First-principles data

AgGeSiAs2P [P1, No. 1] | DFT (PBEsol) | theoretical band gap: 0.00 eV
SrPdRhGe2 [I-4m2, No. 119] | LDA (VWN) | density of states within about 0.2 eV of the Fermi level: 0.691 states/eV per atom
YSi2 [P6/mmm], +0.8% uniaxial strain along [0001] | PET-MAD-S 1.6 (machine-learned potential) (remark: without LO-TO splitting) | highest zone-center phonon frequency: 402 cm⁻¹
CaCuO2 [P4/mmm], +2% uniaxial strain along [100] | SevenNet-0 (machine-learned potential) | volume: 12.1 Å³ per atom